First-principles data

crystal & case & functional & remark & result \\
\hline
interstitial H at the interface between SiO2 and Si0.75Ge0.25(001) strained to the Si lattice & 5.6 Å into the amorphous SiO2 from interface 1, bonded to 1 O at charge +1, bonded to 1 Si at charge -1 & TASK & one site in one model; its depth differs with its charge; the same calculation in HSE06 missed its lab check & effective U for charge state 0 -1.46 eV \\
C interstitial near the SiO2/4H-SiC(11-20) interface & 4.7 Å into the amorphous SiO2 from interface 1, bonded to 2 O + 1 Si at charge +2, bonded to 1 O + 2 Si at charge -2 & HISS & one site in one model; includes a wider rearrangement of the stack; the defect moves or rebonds away from this site; not converged with the cell's size; the same calculation in HSE06 missed its lab check & effective U for charge state +1 -1.54 eV; effective U for charge state 0 1.65 eV \\
an N vacancy near the interface of Si3N4 on the polar faces of Al0.25Ga0.75N & 1.4 Å into the amorphous Si3N4 from interface 2, the N face, (000-1), of Al0.25Ga0.75N against Si3N4, at a site bonded to 3 Si & DFT-HSE06 & one site in one model; not converged with the cell's size; this method missed its lab check & effective U for charge state 0 -1.12 eV \\
O interstitial in 1:3:6 (In:Ga:Zn) amorphous In-Ga-Zn oxide & at a site where it rests at charge 0 as a peroxide ion, with O bonded to Zn at 2.04 Å, In at 2.27 Å, Zn at 2.34 Å, and O bonded to Zn at 1.99 Å, Zn at 2.12 Å & DFT-r2SCAN & a learned potential made the glass; not checked against measurements, and a related check on crystals missed; a single hole may be bound too weakly; one site in one model & correlation energy U 0.14 eV \\